DFT results

rev-vdW-DF2 gives a neutral Ta vacancy (site 1 of 3) in Zr3Ta5C8 (C2/m) (48-atom simulation cell) an average DOS within approximately ±0.4 eV of the Fermi level of 0.266 states/eV per atom.
DFT (r2SCAN) predicts that substitutional Sr on the Nb site in A15 Nb3Ir (site fraction 1/24) has an average DOS within approximately ±0.4 eV of the Fermi level of 0.660 states/eV per atom.